Simulation summary

When the reaction Ni* + 2 Cl* + CH3SH(g) → Ni vacancy + NiCl(SCH3)(g) + HCl(g) at a top Ni atom (originally bonded to 5 Cl) on (10-14) NiCl<sub>2</sub> (surface area of 1.44 nm² per cell) is calculated with ωB97M-V//r2SCAN+rVV10 (remark: r2SCAN+rVV10 missed its lab check on which materials etch), the overall reaction energy per atom removed is 3.95 eV.
We ran scalar-relativistic CCSD(T) on an isolated pair of neutral Tc and In atoms (lowest electronic state found, spin-unrestricted) (remark: unlike r2SCAN's) and found that its net number of unpaired spins (1.5 Å apart) is 0.00.
When the etch step (*Ge)2(*SiCl)GeCl + HCl(g) → (*Ge)(*SiCl)GeCl2 + *GeH (HCl breaking the Ge-Ge back bond) on Cl/Si<sub>0.5</sub>Ge<sub>0.5</sub>(100)-(2×1) at a coverage of one Cl on each dimer atom (Ge site with initial bond lengths Ge–Cl 2.16 Å, Ge–Ge 2.44 and 2.45 Å, Ge–Si 2.47 Å, cleavage of the 2.45 Å bond, 1.22 nm² surface cell) is calculated with HSE06-D3(BJ)//r2SCAN+rVV10 with a ωB97M-V cluster correction (remark: not checked against measurements; one random arrangement of the alloy), the adsorption energy before reaction (negative if bound) is -0.15 eV and the reaction energy (from the separated reactants to the product) is 0.37 eV.
We ran PBE0-D3(BJ)//ωB97X-D3(BJ) on the gas-phase dissociative electron attachment e⁻ + B(NMe2) → B⁻ + NMe2 (remark: not checked against measurements) and found that its thermochemical threshold energy at 0 K is 4.64 eV.
When Y on Pt's site at the intrinsic stacking fault on (111) in Pt (Fm-3m) is calculated with r2SCAN, the Bader charge of Y (on the site nearest the fault plane) is 1.76 e, the distance from Y to its nearest atom (on the site nearest the fault plane) is 2.828 Å, the Bader charge of Y (far from the fault) is 1.75 e, the distance from Y to its nearest atom (far from the fault) is 2.813 Å and the relaxation volume (far from the fault) is 7.5 Å³.
When the Si–H bond-breaking reaction of the model silicon cluster SiH(SiH<sub>3</sub>)<sub>2</sub>-H with water in the aqueous phase (no further explicit waters, etchant at 1 mol/L, direct path with no adduct) is calculated with r2SCAN-D4/SMD//B3LYP-D4 (remark: this method missed its lab check), the Gibbs energy barrier at 25 °C (largest rise from the reactants or any minimum reached first) is 167.6 kJ/mol and the log10 of the Eyring rate per bond in s⁻¹ (25 °C, in pure water) is -16.6.
When the reaction Ru(EtCp)2* → Ru(cyclo[C(CHCH3)CHCHCHCH])(EtCp)* + H* on Ru(0001) precovered with 7.5 NH per nm² (in-plane cell area 1.59 nm²) is calculated with harmonic transition-state theory on optB88-vdW//rev-vdW-DF2 (remark: the same calculation in rev-vdW-DF2 missed its lab check on clean surfaces' barriers; any barrier to entering the layer is left out; may be too fast, as any rise to the separated fragments isn't counted), the log10 of the reaction probability per collision from the gas (300 °C, if the layer doesn't block it) is -4.8.
We ran r2SCAN+rVV10 on a Si dangling bond (backed by two Ge and one O) near the interface of HfO2/SiO2 on Si0.75Ge0.25(001) strained to Si (0.4 Å into the Si0.75Ge0.25 from interface 4, the lower (001) face of Si0.75Ge0.25 against SiO2, total charge 0, reaction: among the atoms of Si-Cl + H2O, a step that breaks Si-Cl and forms Si-O, Hf-Cl and Cl-H) (remark: one path at one site in one model; a more direct path may be much lower; not checked against measurements) and found that its energy of the transition state relative to the neutral passivated site alone and H2O in the gas is 0.29 eV.